gaseous BFI, name: fluoroiodoboron by ωB97X-D3(BJ) → r(B-F) 1.300 Å, r(B-I) 2.132 Å, angle F-B-I 123 °
aqueous [B(OH)F2-F]⁻, before any attack on the bond shown by the dash by B3LYP-D4/C-PCM → B–F distance to the leaving group 1.420 Å
gaseous BF2Cl, name: chlorodifluoroborane by ωB97X-D3(BJ) → r(B-F) (center to ligand) 1.317 Å, r(B-Cl) 1.743 Å, angle Cl-B-F 120 °, θ(F–B–F) 119 °